| crystal | symmetry | case | method | remark | result |
|---|---|---|---|---|---|
| Ba2ZnN2 (barium zinc nitride) | I4/mmm, #139 | hole carriers | HSE06 + spin-orbit coupling | - | S (300 K, doping 1e+18 cm⁻³) 497 μV/K; S (300 K, doping 1e+19 cm⁻³) 306 μV/K; S (300 K, doping 1e+20 cm⁻³) 167 μV/K; S (300 K, doping 1e+21 cm⁻³) 94 μV/K |
| AlSiP3 | Pnma, #62 | conduction electrons | HSE06 + spin-orbit coupling | - | S (300 K, doping 1e+18 cm⁻³) -401 μV/K; S (300 K, doping 1e+19 cm⁻³) -211 μV/K; S (300 K, doping 1e+20 cm⁻³) -69 μV/K |
| Mg2AsN3 | Cmc21, #36 | conduction electrons | r2SCAN + spin-orbit coupling | - | S (300 K, doping 1e+18 cm⁻³) -336 μV/K; S (300 K, doping 1e+19 cm⁻³) -154 μV/K; S (300 K, doping 1e+20 cm⁻³) -43 μV/K |
| Ag2SiS3 | Cmc21, #36 | conduction electrons | HSE06 + spin-orbit coupling | - | S (300 K, doping 1e+18 cm⁻³) -319 μV/K; S (300 K, doping 1e+19 cm⁻³) -141 μV/K; S (300 K, doping 1e+20 cm⁻³) -39 μV/K |
| intermetallic ErCuPb | P63mc, #186 | conduction electrons | HSE06 | - | S (300 K, doping 1e+18 cm⁻³) -10 μV/K; S (300 K, doping 1e+19 cm⁻³) -10 μV/K; S (300 K, doping 1e+20 cm⁻³) -10 μV/K; S (300 K, doping 1e+21 cm⁻³) -10 μV/K |
| C8H8CaO8 | P-1 | holes | HSE06 + spin-orbit coupling | The holes are so heavy that they may hop rather than move in bands, which the calculation assumes | S (300 K, doping 1e+18 cm⁻³) 729 μV/K; S (300 K, doping 1e+19 cm⁻³) 531 μV/K; S (300 K, doping 1e+20 cm⁻³) 331 μV/K; S (300 K, doping 1e+21 cm⁻³) 114 μV/K |
| BaCdSbF | P4/nmm, #129 | conduction electrons | r2SCAN + spin-orbit coupling | The undoped crystal's own electrons and holes change the coefficient by 10 μV/K or more up to 10¹⁸ per cm³ at 600 K and up to 10¹⁹ at 900 K, and the second set's often at heavier doping and lower temperature too. Those values hang on the gap, and on giving electrons and holes the same relaxation time. r2SCAN usually makes a gap too narrow. HSE06 gives these bands a gap of 0.65 eV | S (300 K, doping 1e+18 cm⁻³) -367 μV/K; S (300 K, doping 1e+19 cm⁻³) -182 μV/K; S (300 K, doping 1e+20 cm⁻³) -44 μV/K |
| AgBiZnO4 (silver bismuth zinc oxide) | Imma, #74 | conduction electrons | HSE06 + spin-orbit coupling | - | S (300 K, doping 1e+18 cm⁻³) -324 μV/K; S (300 K, doping 1e+19 cm⁻³) -146 μV/K; S (300 K, doping 1e+20 cm⁻³) -42 μV/K |
| TlTbS2 (thallium terbium sulfide) | R-3m, #166 | conduction electrons | r2SCAN + spin-orbit coupling | - | S (300 K, doping 1e+18 cm⁻³) -639 μV/K; S (300 K, doping 1e+19 cm⁻³) -441 μV/K; S (300 K, doping 1e+20 cm⁻³) -245 μV/K; S (300 K, doping 1e+21 cm⁻³) -81 μV/K |
| ZnInAsSe | R3m | electrons | HSE06 + spin-orbit coupling | - | S (300 K, doping 1e+18 cm⁻³) -185 μV/K; S (300 K, doping 1e+19 cm⁻³) -59 μV/K |
| CaB2O4 | Pbcn | electrons | HSE06 + spin-orbit coupling | - | S (300 K, doping 1e+18 cm⁻³) -413 μV/K; S (300 K, doping 1e+19 cm⁻³) -221 μV/K; S (300 K, doping 1e+20 cm⁻³) -73 μV/K |
| hexagonal Pd2Ge | P-62m | electrons | r2SCAN + spin-orbit coupling | The undoped crystal's own electrons and holes change the coefficient by 10 μV/K or more up to 10²¹ per cm³ at 300 K, up to 10²¹ at 600 K and up to 10²¹ at 900 K, and the second set's often at heavier doping and lower temperature too. Those values, of which some even have their sign reversed, hang on the overlap, and on giving electrons and holes the same relaxation time. HSE06 gives these bands no gap | S (300 K, doping 1e+18 cm⁻³) 3 μV/K; S (300 K, doping 1e+19 cm⁻³) 3 μV/K; S (300 K, doping 1e+20 cm⁻³) 3 μV/K; S (300 K, doping 1e+21 cm⁻³) 3 μV/K |
| MgCdTe2 (magnesium cadmium telluride) | R3m, #160 | hole carriers | HSE06 + spin-orbit coupling | - | S (300 K, doping 1e+18 cm⁻³) 440 μV/K; S (300 K, doping 1e+19 cm⁻³) 255 μV/K; S (300 K, doping 1e+20 cm⁻³) 123 μV/K; S (300 K, doping 1e+21 cm⁻³) 32 μV/K |
| Li3NdSb2 | P-3m1 | electrons | r2SCAN + spin-orbit coupling | The undoped crystal's own electrons and holes change the coefficient by 10 μV/K or more up to 10²⁰ per cm³ at 300 K, up to 10²⁰ at 600 K and up to 10²⁰ at 900 K, and the second set's often at heavier doping and lower temperature too. Those values hang on the overlap, and on giving electrons and holes the same relaxation time. r2SCAN can close a real gap. In the DFT code and without spin-orbit coupling, HSE06 gives these bands a gap of 0.07 eV | S (300 K, doping 1e+18 cm⁻³) -39 μV/K; S (300 K, doping 1e+19 cm⁻³) -46 μV/K; S (300 K, doping 1e+20 cm⁻³) -67 μV/K; S (300 K, doping 1e+21 cm⁻³) -38 μV/K |
| BaSrTiSe4 | P21/m | holes | HSE06 + spin-orbit coupling | - | S (300 K, doping 1e+18 cm⁻³) 620 μV/K; S (300 K, doping 1e+19 cm⁻³) 422 μV/K; S (300 K, doping 1e+20 cm⁻³) 225 μV/K; S (300 K, doping 1e+21 cm⁻³) 57 μV/K |
| DyMoB4 (dysprosium molybdenum boride) | Pbam, #55 | conduction electrons | r2SCAN + spin-orbit coupling | The undoped crystal's own electrons and holes change the coefficient by 10 μV/K or more up to 10¹⁸ per cm³ at 300 K, up to 10²⁰ at 600 K and up to 10²⁰ at 900 K, and the second set's often at heavier doping and lower temperature too. Those values hang on the gap, and on giving electrons and holes the same relaxation time. r2SCAN usually makes a gap too narrow. In the DFT code and without spin-orbit coupling, HSE06 gives these bands a gap of 0.49 eV | S (300 K, doping 1e+18 cm⁻³) -541 μV/K; S (300 K, doping 1e+19 cm⁻³) -385 μV/K; S (300 K, doping 1e+20 cm⁻³) -205 μV/K; S (300 K, doping 1e+21 cm⁻³) -77 μV/K |